Simulation summary

amorphous Ga-Zn-O with Ga:Zn = 5:1, O atom (bonded to 3 Ga; 3.17 Å from the defect) at an O vacancy with one H 3.9 Å away (charge -1; as H on metal; the missing O was bonded to 2 Ga and 2 Zn; the metals nearest to the vacant site are Ga at 1.4 Å, Ga at 1.7 Å, Ga at 2.1 Å, Ga at 3.0 Å and Ga at 3.6 Å) by LAK on r2SCAN geometries (remark: such values missed their lab check; a learned potential made the glass; metals trap two of the electrons) -> C_Q(¹⁷O) 5.34 MHz
amorphous Ga-Zn oxide (Ga:Zn = 2:1), O atom (bonded to 2 Ga and 1 Zn; 2.73 Å from the defect) at interstitial H (charge +1; as a hydroxyl; nearest metals Zn at 2.3 Å, Ga at 2.4 Å, Zn at 2.8 Å, Ga at 3.0 Å and Ga at 3.1 Å) by r²SCAN (remark: such values missed their lab check; a learned potential made the glass) -> C_Q(¹⁷O) 5.95 MHz, electric-field-gradient (EFG) asymmetry η 0.58
amorphous In-Ga-Zn oxide (In:Ga:Zn = 1:2:1), O atom (bonded to 2 Ga and 2 Zn; 3.49 Å from the defect) at an O vacancy holding one H (charge +1; as H on metal; the missing O was bonded to 2 Ga and 1 Zn; nearest metals Ga at 1.6 Å, Zn at 2.6 Å, Ga at 2.7 Å, Ga at 2.9 Å and Ga at 3.1 Å) by HSE06 on r2SCAN geometries (remark: such values missed their lab check; a learned potential made the glass) -> C_Q(¹⁷O) -3.31 MHz
amorphous In-Ga-Zn oxide (In:Ga:Zn = 5:1:6), O atom (bonded to 2 In and 1 Zn; 3.06 Å from the defect) at an O vacancy holding two H (charge +2; as one H on metal and a hydroxyl; the missing O was bonded to 2 In and 1 Ga; nearest metals Ga at 1.8 Å, In at 2.3 Å, In at 2.4 Å, Zn at 3.4 Å and Zn at 3.7 Å) by r²SCAN (remark: such values missed their lab check; a learned potential made the glass) -> C_Q(¹⁷O) 6.34 MHz, electric-field-gradient (EFG) asymmetry η 0.53
amorphous In-Ga oxide (In:Ga = 2:1), O atom (bonded to 3 In; 3.23 Å from the defect) at two interstitial H from a split H2 (charge 0; as one H on metal and a hydroxyl; the metals nearest to either H are In at 1.7 Å, Ga at 2.5 Å, In at 2.7 Å, In at 2.8 Å and In at 3.0 Å) by r²SCAN (remark: such values missed their lab check; a learned potential made the glass) -> C_Q(¹⁷O) 4.39 MHz, electric-field-gradient (EFG) asymmetry η 0.35
amorphous In-Ga-O with In:Ga = 1:5, O atom (bonded to 2 In and 2 Ga; to 3 In and 1 Ga without the defect; 2.51 Å from the defect) at interstitial H (charge -1; as a hydroxyl; nearest metals Ga at 2.4 Å, Ga at 2.7 Å, In at 2.7 Å, Ga at 2.8 Å and In at 3.2 Å) by r²SCAN (remark: such values missed their lab check; a learned potential made the glass; it may ionize in a larger cell; metals trap two of the electrons, and in HSE06 such forms are almost never as stable as charge +1; the sign means little, as η is near 1) -> C_Q(¹⁷O) -1.45 MHz, electric-field-gradient (EFG) asymmetry η 0.95
amorphous In-Ga oxide (In:Ga = 3:1), O atom (bonded to 3 In at 2.07 to 2.14 Å) (the lower in coupling of 2 such), defect-free, quenched sample 5 by HSE06 on r2SCAN geometries (remark: such values missed their lab check; a learned potential made the glass) -> C_Q(¹⁷O) 3.26 MHz
amorphous In-Ga-Zn oxide (In:Ga:Zn = 4:1:1), O atom (bonded to 3 In and 1 Zn at 1.95 to 2.25 Å), defect-free, quenched sample 5 by HSE06 on r2SCAN geometries (remark: such values missed their lab check; a learned potential made the glass) -> C_Q(¹⁷O) 4.67 MHz
a-InGaZnO (In:Ga:Zn = 1:4:1), O atom (bonded to 2 Ga and 1 Zn; 3.80 Å from the defect) at interstitial H (charge +1; as a hydroxyl; nearest metals Zn at 2.5 Å, Ga at 2.6 Å, In at 2.6 Å, Ga at 2.8 Å and Ga at 2.8 Å) by LAK on r2SCAN geometries (remark: such values missed their lab check; a learned potential made the glass; includes a lasting rearrangement of the glass) -> C_Q(¹⁷O) 4.95 MHz
In2O3 with an amorphous structure, O atom (bonded to 3 In; 3.86 Å from the defect) at an O vacancy with one H 3.3 Å away (charge -1; as H on metal; the missing O was bonded to 3 In; the metals nearest to the vacant site are In at 1.4 Å, In at 1.9 Å, In at 2.3 Å, In at 3.1 Å and In at 3.8 Å) by HSE06 on r2SCAN geometries (remark: such values missed their lab check; a learned potential made the glass; metals trap two of the electrons, and in HSE06 such forms are almost never as stable as charge +1) -> C_Q(¹⁷O) 4.30 MHz
amorphous Ga2O3, O atom (bonded to 3 Ga; 3.83 Å from the defect) at interstitial H (charge +1; as a hydroxyl; nearest metals Ga at 2.4 Å, Ga at 2.7 Å, Ga at 3.1 Å, Ga at 3.3 Å and Ga at 3.3 Å) by LAK on r2SCAN geometries (remark: such values missed their lab check; a learned potential made the glass) -> C_Q(¹⁷O) -5.31 MHz
amorphous In-Ga-O with In:Ga = 1:2, O atom (bonded to 1 In and 2 Ga; 3.06 Å from the defect) at an O vacancy holding two H (charge +2; as one H on metal and a hydroxyl; the missing O was bonded to 2 In and 1 Ga; nearest metals Ga at 1.9 Å, In at 2.7 Å, Ga at 3.0 Å, Ga at 3.2 Å and In at 3.4 Å) by LAK on r2SCAN geometries (remark: such values missed their lab check; a learned potential made the glass) -> C_Q(¹⁷O) 4.31 MHz